SmNiGa₂ (Cmmm) | DFT-r2SCAN | Sm 5d partial density of states at the Fermi level per eV per Sm atom: 0.70 | Ni 3d partial density of states at the Fermi level per eV per Ni atom: 0.48 | Ga 4s partial density of states at the Fermi level per eV per Ga atom: 0.018 | Ga 4p partial density of states at the Fermi level per eV per Ga atom: 0.37
YSbTe (P4/nmm) | r²SCAN+rVV10 | N(E_F): 0.17 per eV per atom
MnGeO (Cm) | DFT-r2SCAN | avg. Bader charge (Mn): 1.29 e | avg. Bader charge (Ge): -0.01 e | avg. Bader charge (O): -1.29 e
PuTeO₅ (Pbcm) | r²SCAN+rVV10 | Te 5p orbital occupancy per atom: 1.8 | occupied Te 5p band center relative to the valence band maximum: -4.13 eV | O 2p orbital occupancy per atom: 4.6 | occupied O 2p band center relative to the valence band maximum: -2.83 eV
ZrVAs (I4/mmm) | DFT-r2SCAN | reflectance at 450 nm: 54 % | reflectance at 550 nm: 56 % | reflectance at 633 nm: 55 % | reflectance at 650 nm: 55 %
PaOBrCl (R3m) | r²SCAN+rVV10 | 400–700 nm absorption cross section per volume of a sphere in water in the small-particle limit: 0.42 μm²/μm³ | 700–1350 nm absorption cross section per volume of a sphere in water in the small-particle limit: 11 μm²/μm³
Ta₂CrB₂ (P4/mbm) | DFT-r2SCAN | Im ε_inter at ħω = 3 eV: 17 | Im ε_inter at ħω = 5 eV: 12
Ni2Pd6Au (C2/m) | DFT-r2SCAN | Ni atomic magnetic moment μ(Ni): 1.19 μB | Au atomic magnetic moment μ(Au): 0.04 μB
β-antimony(III,V) oxide | r²SCAN shifted to the HSE06 gap | energy at which direct absorption first reaches 1 per micrometre: 4.01 eV | calculated absorption onset relative to the band gap: 0.49 eV | energy at which direct absorption first reaches 10 per micrometre: 4.63 eV | α at 589 nm (direct transitions only): 0.00 per μm | limiting efficiency of a 0.5-micrometre-thick solar cell based on the direct absorption spectrum: 0.3 %
Ca₂Pt₃CuSn₄ (P4̄m2) | DFT-r2SCAN | Im ε_inter at ħω = 3 eV: 6.6 | Im ε_inter at ħω = 5 eV: 7.1
AgC₆F₅ ((pentafluorophenyl)silver(I)) (Cmcm) | r²SCAN+rVV10 | Ag 4d orbital occupancy per atom: 9.8 | occupied Ag 4d band center relative to the valence band maximum: -2.77 eV | C 2p orbital occupancy per atom: 2.4 | occupied C 2p band center relative to the valence band maximum: -5.81 eV | F 2p orbital occupancy per atom: 5.3 | occupied F 2p band center relative to the valence band maximum: -6.48 eV
ordered HgTe₀.₅S₀.₅ (P4̄m2) | r²SCAN+rVV10 | N(E_F): 0.008 per eV per atom
MgPd₆Ga₅ (Cmmm) | DFT-r2SCAN | reflectance at 450 nm: 35 % | reflectance at 550 nm: 47 % | reflectance at 633 nm: 69 % | reflectance at 650 nm: 73 %
Sc₄PdCu₂Al (R3̄m) | DFT-r2SCAN (remark: metallic, and in good metals electrons carry most of the heat) | bulk modulus divided by modulus of rigidity: 2.39 | longitudinal wave velocity: 5.42 km/s | transverse sound velocity: 2.81 km/s | average acoustic velocity: 3.15 km/s | θ_D: 358 K | minimum lattice contribution to the thermal conductivity: 0.90 W m-1 K-1
Ac₃AuSiS₇ (P6₃) | r²SCAN+rVV10 | avg. Bader charge (Au): -0.01 e | avg. Bader charge (Ac): 2.09 e | avg. Bader charge (Si): 2.70 e | avg. Bader charge (S): -1.28 e
CaCuGa (C2/m) | DFT-r2SCAN (remark: metallic, and in good metals electrons carry most of the heat) | bulk modulus divided by modulus of rigidity: 1.92 | longitudinal wave velocity: 4.54 km/s | transverse sound velocity: 2.52 km/s | average acoustic velocity: 2.80 km/s | θ_D: 310 K | minimum lattice contribution to the thermal conductivity: 0.73 W m-1 K-1